Simulation summary

Mg on Zr's site next to N on O's site in monoclinic ZrO2 [P21/c] (charge 0, spin 1/2, on the O site with 3 Zr at a mean 2.09 Å, about C1 symmetry, nucleus: Zr with 7 O at 2.06 to 2.28 Å, 3.02 Å from the atom with the most spin) was studied in PBEsol on HSE06 geometries, where its e²qQ/h (⁹¹Zr) equals 34.0 MHz and its Voronoi atomic spin population ρ equals 0.010 electrons.
a bilayer of GaSe-type GaInSe2 (Se-In-Ga-Se from the bottom) on GaSe-type GaInSe2 (Se-Ga-In-Se from the bottom) in AbbA BccB stacking (bottom-up stacking notation, uppercase anions) was studied in HSE06-D3(BJ) on r²SCAN+rVV10 geometries (remark: not checked against measurements), where its electrostatic potential of the top vacuum region relative to the bottom one equals -5.4 mV.
Within ωB97M-V/SMD//B3LYP-D4, the second transition structure along the aqueous reaction pathway for F⁻-mediated Zr–O scission in ZrO2 modeled as a Zr(OH)3-OZr(OH)3 cluster (1 further explicit water, etchant at 1 mol/L, a path on which the metal first binds the new group; at this point: H transfer) is found to have a Wiberg bond order between the central Zr and the leaving O of 0.68, an IAO charge on the central Zr atom of 1.79 e and a charge of the departing O atom in the intrinsic atomic orbital basis of -0.88 e.
A C atom (in C5H7O2, which has no bond to the surface; bonded to O and 2 C; one of 2 alike) of reacted acetylacetone (enol) (split into C5H7O2 (with no bond to the surface) and H (on N)) on GaN(10-10) with one NH2 adsorbed at each top-layer Ga site and one H at each top-layer N site (at a coverage of 1.01/nm²) was studied in HSE06 ΔSCF on r²SCAN+rVV10 geometries (remark: its lab check passed, but had no case like this; other products may be lower), where its C 1s binding energy (referenced to the vacuum level of the adsorbate-free surface, calibrated to one measured line) equals 291.00 eV.
The band of the in-plane vibration of H bonded to three Mo (the lower in wavenumber of 2 such; one mode per cell) at the reacting site after the step H2S → SH* + H* (H2S dissociates at a bond to H) on (2×1)-O on Mo(110), 0.5 ML, threefold hollow adsorption (computational cell 1.1 nm² in area) was studied in rev-vdW-DF2 (remark: not checked against measurements; the product may have lower forms), where its I_IR per cell (E ⊥ surface) equals 0.1 km/mol.
Within r2SCAN, the substitutional-interstitial Ru-O pair (Ru on the Cu site) in copper dialuminide [I4/mcm] (theta phase, supercell of 96 atoms when defect-free) is found to have a Ru–O separation in the most stable configuration found of 3.82 Å.
An O atom (bonded to 3 In; to 4 In without the defect; 3.34 Å from the defect) at an O vacancy with one H 2.6 Å away (charge -1; as H on metal; the missing O was bonded to 4 In; the metals nearest to the vacant site are In at 1.8 Å, In at 2.1 Å, In at 2.3 Å, In at 3.0 Å and In at 3.9 Å) in amorphous In2O3 was studied in r2SCAN (remark: such values missed their lab check; a learned potential made the glass; it may ionize in a larger cell; metals trap two of the electrons, and in HSE06 such forms are almost never as stable as charge +1), where its oxygen-17 quadrupolar coupling C_Q equals -2.07 MHz and its quadrupolar asymmetry equals 0.82.
Within DD-PBE0 on HSE06 geometries, Co(Al) in w-aluminum nitride (charge -2, spin 1, about C1 symmetry, nucleus: Al with 4 N at 1.81 to 1.92 Å, 3.15 Å from the atom with the most spin) is found to have a ²⁷Al quadrupolar coupling constant of -7.19 MHz and a Voronoi atomic spin population ρ of -0.002 electrons.
Ru(i) in cubic boron arsenide [F-43m] (ground-state configuration along the migration path) was studied in PBEsol (remark: not checked against measurements), where its defect relaxation volume for q = 0 equals 15.0 Å^3.
Within LAK on r²SCAN geometries, an O atom (bonded to 4 Zn; 3.06 Å from the defect) at an O vacancy holding one H (charge +1; as H on metal; the missing O was bonded to 2 Ga and 1 Zn; nearest metals Ga at 1.7 Å, Zn at 2.1 Å, Ga at 2.4 Å, Zn at 3.5 Å and Zn at 3.6 Å) in amorphous indium gallium zinc oxide with an atomic ratio of In:Ga:Zn = 1:1:2 (remark: such values missed their lab check; a learned potential made the glass) is found to have an oxygen-17 quadrupolar coupling C_Q of 1.98 MHz.
the gas-phase dissociation PtCl2(PMe3) → PtCl2 + PMe3 was studied in B2GP-PLYP-D3(BJ)//ωB97X-D3(BJ) (remark: not checked against measurements), where its energy required to break the bond at T = 0 K equals 3.40 eV.
Within r²SCAN+rVV10, zinc blende Al0.75Sc0.25N with Zn on 4.17% of the cation sites and Zr on 4.17% of the cation sites (stress-free, one quasi-random Al32Sc12Zr2Zn2N48 cell) is found to have a volume per cation site of 23.14 Å^3.